Crystal  Symmetry  System  Theory  Remark  Result
surface reaction CC(O)CHC(C)O* → CCCHC(C)O* + O* over η2-CuAl(001) (Al/Cu termination, b < c < a setting)  -  -  harmonic transition-state theory on r2SCAN+rVV10//rev-vdW-DF2  the same calculation in rev-vdW-DF2 missed its lab check on barriers; the surface itself rearranges  log₁₀ of the forward rate constant k_f (s⁻¹) at 200 °C 2.1; log₁₀ of the forward rate constant k_f (s⁻¹) at 300 °C 4.1; log₁₀ of the forward rate constant k_f (s⁻¹) at 400 °C 5.5; log10 of the backward rate constant in site⁻¹ s⁻¹ at 300 °C and unit coverages -2.8
amorphous hydrogenated silicon-rich nitride (SiN:H) with 13 atomic percent hydrogen (simulation cell Si52N56H16)  -  one N2 molecule  r2SCAN+rVV10  not checked against measurements; the glass is a bond-switching model; for the intact gas, which may also react with the glass  binding energy at the deepest site in the host (free gas as zero, negative if bound, median across 5 cells) -0.01 eV; median of the minimum-energy-site solution energies of 5 cells (ZPVE included, free gas as reference, negative means bound) 0.03 eV
H-capped Ge(111) (every first-layer Ge bearing a single H)  -  ordered monolayer of the alkene C10H20 (Ge-H* + R-CH=CH2 → Ge-CH2CH2R*, R = octyl)  r2SCAN+rVV10 on rev-vdW-DF2 geometries  this kind of calculation missed its lab check  most favorable packing density by energy per molecule (3.61 or 4.81) 4.81 molecules/nm²
amorphous SiO2 capacitor with TaN(001) electrodes and 4.0 excess O atoms per nm²  -  added O atom (bonded to 5 Ta at 2.18 to 2.59 Å; in the electrode's outer plane) at O on N's site (in the electrode's outer plane) in a stack  LAK ΔSCF on r2SCAN geometries  atoms' shifts narrowly missed their lab check; one small model of the interface; the oxide's binding energies are probably too high  Fermi-level-referenced O 1s binding energy (calibrated with one measured line) 531.19 eV
amorphous multicomponent oxide with In, Ga and Zn cations in a mole ratio of 1:3:6  -  O atom (bonded to 1 Ga and 2 Zn at 1.84 to 1.94 Å), no defects, quench #6  r2SCAN with semicore states  such values missed their lab check; a learned potential made the glass  ¹⁷O NMR quadrupolar coupling parameter C_Q 4.94 MHz
cubic Sc2O3  -  zirconium diffusing interstitially, path: the lowest for long-range travel, charge +4  DFT (r2SCAN)  not checked against measurements  lowest eigenvalue of the saddle-point elastic dipole tensor relative to the orientation-averaged ground state (positive for lattice expansion) 4.2 eV; intermediate principal component of the activation elastic dipole, saddle point minus orientation-averaged ground state (positive if it expands the crystal) 10.7 eV; largest principal value of the saddle-point elastic dipole tensor relative to the orientationally averaged ground-state dipole tensor (positive for lattice expansion) 13.2 eV
otherwise Cl-covered Si(001)-2×1  -  reaction P(SiH3)3(g) → P(SiH3)2* + SiH3* (dissociative adsorption) at the two atoms of one dimer (bare Si and bare Si), 2.36 nm² cell  r2SCAN+rVV10  so low a frequency is only rough  TS imaginary frequency (lower bound) 173 1/cm
rearranged form of amorphous Al2O3 with OH, then modified (added HF: 3.6 per nm²)  -  recoil ejection of AlF from the surface, kick along the outward normal to the group AlF as a whole with ligands that it shared with its neighbours, which has 5 Al-O and 1 F-Al bonds to the surface and whose Al lies 3.63 Å below the highest atom, 1.11 nm² cell at 0 K, one trajectory after a recoil of 24.94 eV, the departing fragment being the kicked atoms with any ligands that hung on them, less any that have broken away  r2SCAN molecular dynamics  a learned potential made the glass  fragment magnetic moment from atomic-sphere integration, t = 5.34 fs 0.00 μ_B; fragment magnetic moment from atomic-sphere integration, t = 11.06 fs 0.00 μ_B; fragment magnetic moment from atomic-sphere integration, t = 17.29 fs 0.00 μ_B; fragment magnetic moment from atomic-sphere integration, t = 24.1 fs 0.00 μ_B; fragment magnetic moment from atomic-sphere integration, t = 31.44 fs 0.00 μ_B; fragment magnetic moment from atomic-sphere integration, t = 40.92 fs 0.00 μ_B
RuO2  No. 136  chlorine diffusing interstitially, stable configuration: substitutional Cl on the O sublattice plus the ejected O atom  PBEsol on rescaled r2SCAN geometries  not checked against measurements; run without spin, though r2SCAN would give the crystal moments; an unconverged hop may be higher; reaching this path from the most stable site may cost more  classical energy barrier to three-dimensional migration (no ZPE) 0.69 eV; migration energy E_m for three-dimensional diffusion including r2SCAN ZPE 0.69 eV
cubic InP  No. 216  sulfur substitutional on phosphorus complexed with a phosphorus-on-indium antisite defect, charge +1, C3v symmetry, local vibrational mode: the 6th highest of 6 found about its light atoms, 2-fold degenerate, in a phonon gap  DFT (r2SCAN)  further local modes may be missing  proportion of the vibrational mode's kinetic energy carried by an In neighbour 2.52 Å away from the S of the defect (3rd greatest share of 3 such neighbours) 0.04; fraction of the mode's kinetic energy on a nearby In atom (larger contribution of 2 such atoms) 0.04; modal KE fraction (nearby In, lower value of 2) 0.04; fraction of the mode's kinetic energy on one P atom 2.27 Å from the defect P (3rd largest among 3 such atoms) 0.03
amorphous In-Ga oxide (In:Ga = 1:2)  -  Ga atom (with a share of the trapped electrons; neighbours O at 1.83, 1.92 and 1.98 Å; nearest metal Ga at 2.47 Å; 1.69 Å from the defect) at an O vacancy (charge 0; the missing O was bonded to 2 Ga; nearest metals Ga at 1.6 Å, Ga at 1.7 Å, Ga at 2.6 Å, In at 3.3 Å and In at 3.5 Å)  LAK on r2SCAN geometries  such values missed their lab check; a learned potential made the glass; the sign means little, as η is near 1  nuclear quadrupole coupling constant C_Q of ⁷¹Ga 26.8 MHz; EFG asymmetry parameter η 0.92
a bilayer of MoSiGeN4 (N-Ge-N-Mo-N-Si-N from the bottom) on MoSiGeN4 (N-Si-N-Mo-N-Ge-N from the bottom) sliding from AbBcBbA BcCaCcB to AbBcBbA CaAbAaC stacking  -  sites lettered from the bottom, anions in capitals  r2SCAN+rVV10  this method missed its lab check  shear DW width (FK model) 6.37 nm
NH3 on Si-terminated TaSi2(10-12) with 7.9 N atoms per nm² preadsorbed  -  slab cell with a surface area of 1.53 nm²  rev-vdW-DF2  the surface itself rearranges; the search may have missed a lower arrangement of the layer; may include a further rebuilding of the surface  net atoms-in-molecules (AIM) charge of the adsorbate -0.02 e; adsorption-induced work function change -0.57 eV; highest unscaled harmonic adsorbate frequency ω_max 3418 1/cm
bare zinc-blende ZnS(110)  -  etch step *ZnBr + HBr(g) → *ZnBr-Br + H (on 1 S), where Br is shared with Zn (HBr splitting its H-Br bond; once the site has reacted with 1 HBr), 1.22 nm² cell  r2SCAN+rVV10  not checked against measurements  ΔE_ads before reaction (negative if bound) -0.93 eV; energy of the product relative to the separated reactants -0.68 eV
HfN  Fm-3m  Ti on Hf's site at the coherent twin boundary through the cations on (111)  DFT (r2SCAN)  not checked against measurements; the reference site may not be converged  segregation energy at the site closest to the fault plane (negative = bound) 0.330 eV; E_seg at the most stable site near the fault, negative for binding 0.110 eV; change in fault energy per 1% of sites, estimated for a dilute random solid solution 7.1 mJ/m²
phosphosilicate glass (PSG) with P:Si = 1:8 (Si32P4O74 model)  -  reaction P-O + H2S → P-SH + H-O of one molecule with one P-O bond, for one representative 1.58 Å P–O bond, attacked P coordinated by 4 O, leaving O by 2 P, P–O–P angle 132°  r2SCAN+rVV10  the glass is a bond-switching model  zero-point shift in the energy of the molecular precursor state at the bond (free gas and empty glass as reference) 0.10 eV; zero-point vibrational energy correction to the reaction energy (isolated molecule and bare glass as reactants) 0.18 eV
monoclinic HfO2  P21/c  C on O's site next to La on Hf's site, on the O site with 4 Hf neighbours at a mean 2.20 Å, net spin 0 μB at charge -1 and 1 μB at charge -2, in a metastable form at charge -1  DD-r2SCAN  a lower electronic state was found; such values missed their lab check  vertical emission energy for radiative capture of an electron by the defect in charge state -1 2.70 eV; vertical photoionisation energy for electron release from charge state -2 4.46 eV
Si3H8* dissociation to SiH3SiH2SiH2* + H* on the (112) face of Si-terminated tetragonal WSi2 carrying 4.0 N(CH3)2 per nm²  -  slab cell with a surface area of 1.24 nm²  optB88-vdW//rev-vdW-DF2  not checked against measurements  ΔE_rxn (species adsorbed separately) -0.60 eV
intermediate in the aqueous cleavage of the Si-O bond of Si(CH3)(OH)2-OSi(OH)3 (a cluster model of a low-k organosilicate) by OH⁻ with N(CH3)4⁺  -  3 further explicit waters, etchant at 1 mol/L, its parts already together, associative path; at this point: adduct  ωB97M-V/SMD//B3LYP-D4  -  Wiberg bond index (WBI) for the Si-O bond to the departing group 0.65; IAO atomic charge at the Si centre 1.77 e; leaving O atom charge (IAO) -1.02 e
CO adsorption on GaN(10-10) bearing Ga–OH and N–H terminations, one per top atom  -  molecular adsorption, coverage 1.01 nm⁻²  r2SCAN+rVV10  at best metastable, as a reacted form is lower in r2SCAN+rVV10  slab deformation energy 0.01 eV; adsorbate distortion energy 0.00 eV; interaction energy of the deformed adsorbate and surface -0.23 eV; nonlocal vdW term of the adsorption energy -0.11 eV; ΔZPE_ads 0.02 eV; highest harmonic ν̃ of the adsorbate 2196 1/cm
amorphous In-Zn-O with In:Zn = 5:1  -  O atom (bonded to 4 In; 2.96 Å from the defect) at an O vacancy holding one H (charge -1; as H on metal; the missing O was bonded to 3 In; nearest metals In at 1.8 Å, In at 2.1 Å, In at 2.4 Å, In at 3.4 Å and In at 3.6 Å)  HSE06 on r2SCAN geometries  such values missed their lab check; a learned potential made the glass; it may ionize in a larger cell; metals trap two of the electrons, and in HSE06 such forms are almost never as stable as charge +1  ¹⁷O NMR quadrupolar coupling parameter C_Q 3.19 MHz
aqueous conversion of [WO(C6H4O2)(C6H5O2)2] (distorted octahedral, singlet, ligand bound by 4 phenolic O and 1 phenolic OH, protonated at coordinated phenolic O and phenolic O) to [WO(C6H4O2)(C6H5O2)2(H2O)] (octahedral, singlet, ligand bound by 4 phenolic O, protonated at phenolic O ×2)  -  balanced by liquid water; ligand, in any protonation state: catecholate  LC-ωPBE-D3(BJ)/SMD//B3LYP-D4 with no outer waters  not checked against measurements  standard Gibbs energy change at 25 °C 19.2 kJ/mol
reaction RhO(Cp)* → RhO* + (Cp)* on Rh(100)  -  -  RPBE//rev-vdW-DF2  this method puts whole depositions too far uphill; a bond is so stretched that an adsorbate may be little more than its pieces  ΔE_rxn (species adsorbed separately) -0.24 eV
elementary step Si3H8* → SiH3SiH2* + SiH3* on the Si-terminated C54-TiSi2(111) slab bearing 4.4 CH3CH(CH3)O species per nm²  -  slab cell with a surface area of 1.36 nm²  harmonic transition-state theory on RPBE//rev-vdW-DF2  the layer has a lower arrangement that the search missed; the saddle has no imaginary mode on a rigid slab; the surface itself rearranges; counts from the reactant's rearranged layer; the top may be too high, as its layer is in a higher form than the reactant's; the search may have missed a lower arrangement of the layer  log10 of the probability of reaction per impinging gas molecule at 300 °C, provided the layer does not block it -43.8